Computed values

Compound	Symmetry	Case	observed	Method	Remark	Result
indium antimonate (InSbO4)	P2_12_12	-	InSbO4 (monoclinic): density 6.89 g/cm³	optB86b-vdW	-	density 6.79 g/cm³; energy above competing phases 29 meV/atom
caesium tetrachlorogallate (CsGaCl4)	Pnma	-	-	DD-r²SCANH with spin-orbit coupling	-	excess of the least direct gap over the band gap by DD-r2SCANH 0.00 eV
NdZnGa	P63mc	-	-	PBEsol	-	volume 21.0 Å³/atom
Ca3Si4	P-4m2	-	-	r2SCAN	-	volume 22.1 Å³/atom
Hf3Cu3Sn3Sb	R3c	(10-11) surface	-	r2SCAN	-	surface energy 1.12 J/m2
20 nm of Si with 4×10²⁰ cm⁻³ As on 1×10¹⁸ cm⁻³ In, after 0.6 s at 1150 °C with 3 times the interstitials	-	-	-	VASP (LDA)	-	drive-in 11.4 nm; sheet resistance 262 Ω/sq; slope at the junction 1.30 nm/decade; active dopant at the surface 19.5 10¹⁹ cm⁻³
AuTlY(331)	F-43m	-	-	r2SCAN	perhaps lowered by a distortion	surface energy 0.92 J/m2
InAs on In2PAs (ε = +1.5%) with cation-first stacking	-	-	-	HSE06 with PBE spin-orbit shift and PBE potential alignment	positive if it keeps its carrier in the second material	valence band offset -0.107 eV; conduction band offset -0.252 eV
Heusler Ni2SnZr(110)	-	nonmagnetic calculation	-	r2SCAN	-	surface energy 1.56 J/m2
KSiBO4	P31c	gap: HSE06, wavelength: 193, thickness: 500	-	HSE06 (with PBE's spin-orbit coupling added)	-	calculated excess of the least direct gap over the band gap with spin-orbit coupling 0.00 eV
Pt on BO2-ended BaZrO3 at −2% strain, with Ti in its skin, Ir first	-	-	-	PBEsol	-	work of separation 3.54 J/m²
HLa2Pt2	Amm2	-	-	r²SCAN+rVV10	-	formation energy -1.02 eV/atom